Calculated properties

## Pb2SbCl (P3m1)
PET-MAD-S 1.6 (machine-learned potential) results
remark: without LO-TO splitting
highest optical phonon frequency at Γ: 140 cm-1